Within LDA (VWN), Ge2Sc (Cmcm) ((001) in-plane biaxial strain of +1%) is found to have a N(E) within ~0.2 eV of E_F of 0.436 states/eV per atom. NbReSSe3 (P3m1) was studied in rVV10, where its N(E) within ~0.2 eV of E_F equals 0.773 states/eV per atom, its spin polarisation near the Fermi level equals 7.71 %, its Voigt–Reuss–Hill shear modulus equals 21.40 GPa, its aggregate Young's modulus Y (VRH) equals 56.16 GPa, its elastic tensor component C11 equals 112.0 GPa and its elastic tensor component C12 equals 61.67 GPa. Within optB86b-vdW, Ge3S2SeTe3 (R3) is found to have a N(E) within ~0.2 eV of E_F of 0.485 states/eV per atom. Within r2SCAN+SOC, AgV2 (Fmmm) is found to have a N(E) within ~0.2 eV of E_F of 0.838 states/eV per atom and a Fermi velocity averaged over the Fermi surface of 2.820 10⁵ m/s. AuCuZn4 (P4/mmm) was studied in LDA (VWN), where its N(E) within ~0.2 eV of E_F equals 0.254 states/eV per atom. Within rVV10, IrNiSr2 (R3m) is found to have a N(E) within ~0.2 eV of E_F of 1.421 states/eV per atom and a Fermi velocity averaged over the Fermi surface of 1.957 10⁵ m/s. NiSi4Zr (R-3m) was studied in WC (remark: doubtful: the average over energy may be far from the value at the Fermi level itself, and can even change the other way), where its N(E) within ~0.2 eV of E_F equals 0.287 states/eV per atom. Within vdW-DF-cx, CuNi2Sn (I4/mmm) is found to have a N(E) within ~0.2 eV of E_F of 0.598 states/eV per atom and a Fermi velocity averaged over the Fermi surface of 5.020 10⁵ m/s. Within vdW-DF-cx, CGeSi (Imm2) is found to have a N(E) within ~0.2 eV of E_F of 0.082 states/eV per atom. Within GAM, BaAgInSn2 (Imm2) is found to have a N(E) within ~0.2 eV of E_F of 0.347 states/eV per atom. Within DFT-LDA, Ga4NPAs2 (P-42m) is found to have a N(E) within ~0.2 eV of E_F of 0.083 states/eV per atom. Ag2PdTi (Pmmn) was studied in mBEEF, where its N(E) within ~0.2 eV of E_F equals 0.639 states/eV per atom.